1. CdHg3Zn2O6 [P3m1], at 6 GPa: DFT (PBEsol) average volume per atom 14.2 Å³/atom